Computed values

formula	symmetry	case	method	remark	surface energy σ [J/m^2]
RuB2-type osmium diboride(100) surface	-	5.8 Å film	DFT-r2SCAN	doubtful: it includes the strain energy of another functional's geometry	2.54
ordered Mg0.5Zn0.5O(100) surface	Pmn21, #31	9.9 Å film	CHGNet 0.3.0+D3(BJ) (machine-learned potential)	-	1.33